Calculated properties

With HSE06, we obtain for Fe_B in BN (boron nitride) (F-43m, no. 216) (q = -2, 3 unpaired spins) (remark: from a small supercell, whose images affect the defect strongly) a distance from Fe to N (the 4 nearest N) of 1.83 Å and a stretching force constant between Fe and N (the 4 nearest N) of 20.2 eV/Å².